DFT results

* RhSbS (P213): HSE06 hybrid DFT calculated minimum direct band gap 1.82 eV, calculated fundamental gap including spin–orbit effects 1.44 eV, calculated smallest direct gap including spin–orbit coupling (SOC) 1.75 eV